First-principles data

We ran N12 on AgCuIn₂Te₄ in I4̄2m ((001) in-plane biaxial strain of +2%, no out-of-plane cell relaxation) and found that its strain energy is 6.422 meV/atom and its mean in-plane stress (negative in compression) is 1.706 GPa. We ran PET-OMat-S+D3(BJ) (machine-learned potential) on Ba₃HfZrTiO₉ in P3m1 (ε_biax = -1% in the (0001) plane) and found that its strain energy is 2.888 meV/atom and its mean in-plane stress (negative in compression) is -3.329 GPa. When MgCd₅S₆ in Cm (ε_biax = -3.6% in the (010) plane) is calculated with r2SCAN+rVV10, the strain energy is 16.59 meV/atom and the mean in-plane stress (negative in compression) is -2.904 GPa. We ran DFT (PBEsol) on CuInSSe in I2₁2₁2₁ (under uniaxial strain of -0.75% in the [001] direction) and found that its strain energy is 0.159 meV/atom and its uniaxial stress (tension positive) is -0.308 GPa. We ran r2SCAN+D3(BJ) on AgAlTe2 in I-42d (-1.6% biaxial strain in the (110) plane) and found that its strain energy is 3.774 meV/atom and its mean in-plane stress (negative in compression) is -1.248 GPa. We ran DFT (PBEsol) on MoN₂ (molybdenum dinitride) in P6̄m2 (ε_biax = +2.25% in the (0001) plane) and found that its strain energy is 18.40 meV/atom and its mean in-plane stress (negative in compression) is 13.68 GPa. When MgHgTe₂ in P4̄m2 (ε_biax = +0.5% in the (001) plane) is calculated with BLYP, the strain energy is 0.159 meV/atom and the mean in-plane stress (negative in compression) is 0.138 GPa. We ran HSE12 on Ge₇C in Amm2 (ε_biax = -1.6% in the (001) plane) and found that its strain energy is 5.401 meV/atom and its mean in-plane stress (negative in compression) is -2.836 GPa. When stannite Cu₂HgSiTe₄ (ε_biax = +3% in the (110) plane) is calculated with PET-MAD-S 1.6+D3(BJ) (machine-learned potential), the strain energy is 15.34 meV/atom and the mean in-plane stress (negative in compression) is 2.842 GPa. We ran r2SCAN meta-GGA on InAlSb₂ in P3m1 (ε_biax = -0.75% in the (0001) plane) and found that its strain energy is 1.246 meV/atom and its mean in-plane stress (negative in compression) is -0.844 GPa. We ran SevenNet-0+D3(BJ) (machine-learned potential) on HfSn₃S₃Se₅ in P3m1 (under uniaxial strain of +1.5% in the [112̄0] direction) and found that its strain energy is 1.258 meV/atom and its uniaxial stress (tension positive) is 1.116 GPa. We ran r2SCAN meta-GGA on V₂MoO₈ in Cmm2 (ε_biax = -2% in the (001) plane) and found that its strain energy is 10.04 meV/atom. When MgTiIrAl in F-43m (+1.6% biaxial strain in the (001) plane) is calculated with MACE-MPA-0 (machine-learned potential), the strain energy is 3.352 meV/atom and the mean in-plane stress (negative in compression) is 2.247 GPa. When hcp elemental ruthenium ([0001] axis strained by +3%, remaining dimensions unchanged) is calculated with DFT-LDA (remark: doubtful), the strain energy is 25.09 meV/atom. We ran r2SCAN+rVV10 on MnAu₂Ga in Fm3̄m (under uniaxial strain of -1.2% in the [110] direction) (remark: doubtful: the k-mesh, or the interpolation on it, may be too coarse) and found that its strain energy is 0.447 meV/atom and its uniaxial stress (tension positive) is -0.504 GPa. When CuAl2-type Zr₂Ni (under uniaxial strain of +2.25% in the [110] direction) is calculated with PET-OMat-S (machine-learned potential), the strain energy is 0.476 meV/atom and the uniaxial stress (tension positive) is 0.390 GPa. We ran PET-MAD-S 1.6 (machine-learned potential) on WC-type tantalum(III) nitride ((101̄0) in-plane biaxial strain of +1.5%, no out-of-plane cell relaxation) and found that its strain energy is 10.27 meV/atom and its mean in-plane stress (negative in compression) is 9.844 GPa. We ran mBEEF on CsK₄CuO₂Se in P4/mmm (under uniaxial strain of -0.75% in the [001] direction) and found that its strain energy is 0.383 meV/atom and its uniaxial stress (tension positive) is -0.363 GPa. When Bi₃SbS₄Br₄ in P1 (ε_biax = +2.4% in the (100) plane) is calculated with r2SCAN+D3(BJ), the strain energy is 4.796 meV/atom and the mean in-plane stress (negative in compression) is 1.078 GPa. We ran rigid-ion Morse (force field) on Ca₂SnO₄ (dicalcium stannate) in Pbam (ε_biax = +3% in the (001) plane) and found that its strain energy is 17.69 meV/atom and its mean in-plane stress (negative in compression) is 6.869 GPa. When MgMnNi₄Au₂N₂ in I4/mmm ((100) in-plane biaxial strain of -3%, no out-of-plane cell relaxation) is calculated with HSE03 (remark: not the ground state; doubtful), the strain energy is 27.16 meV/atom and the mean in-plane stress (negative in compression) is -13.01 GPa. When InGa3Te2S2 in P3m1 (+3.38% shear strain between [1-100] and [11-20]) is calculated with PET-MAD-S 1.6+D3(BJ) (machine-learned potential), the strain energy is 2.401 meV/atom and the shear stress is 0.890 GPa. When rock-salt SnSe in Fm-3m (-4.5% uniaxial strain along [111]) is calculated with PET-OMat-S (machine-learned potential), the strain energy is 5.547 meV/atom and the uniaxial stress (tension positive) is -1.375 GPa. When zinc-blende CdSe in F-43m (-1.6% uniaxial strain along [111]) is calculated with AM05, the strain energy is 1.212 meV/atom and the uniaxial stress (tension positive) is -0.931 GPa.